Computed values

compound; space group; system; experimental value; theory; remark; result
TaHfS2Te2; -; ultrathin sheet, +0.5% in-plane biaxial strain; -; PBEsol; -; E_vac − EF 4.60 eV
CdCl2; Fm-3m; -; CdCl2 (C19, R-3m): formation enthalpy -391.5 kJ/mol (298.15 K); PBE+D3(BJ); -; E_f -0.99 eV per atom
SbTe2; P-3m1; -; -; PBE; doubtful: the k-mesh, or the interpolation on it, may be too coarse; "average DOS within approximately ±0.2 eV of the Fermi level 0.763 states/eV per atom; mean Fermi velocity ⟨vF⟩ 7.802 10⁵ m/s"
CuIr; P-6m2; -; -; PBE; -; bulk modulus 235 GPa
SnVMo2S8; P-6m2; -; -; PBE+D3(BJ); -; "average DOS within approximately ±0.4 eV of the Fermi level 0.205 states/eV per atom; degree of spin polarisation around EF -23.07 %; largest local magnetic moment (spin contribution) 0.662 μ_B"
ordered Cd0.4Hg0.6Se0.2Te0.8; Imm2; -; -; PBEsol; -; volume per atom 33.3 Å³/atom
GaCuCl4; Cmmm; P = 8 GPa; -; rev-vdW-DF2; doubtful: the gap is so narrow that the bands may be inverted; CBM effective mass 0.53 m0
LiAsBr4; C2/m; -; -; vdW-DF-cx; -; calculated minimum direct band gap 2.044 eV
AgIn2Sr; P4/mmm; ε_[100] = +3%, uniaxial; -; PET-OMat-S (machine-learned potential); without LO-TO splitting; highest optical phonon frequency at Γ 126 cm^-1
ordered TiSi0.5Ge0.5; Pmmm; P = 10 GPa; -; PET-MAD-S 1.6 (machine-learned potential); -; volume per atom 14.1 Å³/atom
CuBiSeO; P4/nmm; -; -; r²SCAN; -; volume per atom 17.3 Å³/atom
ordered Rb0.5Li0.5F; C2/c; -; -; PBE+D3(BJ); -; CBM effective mass 0.54 m0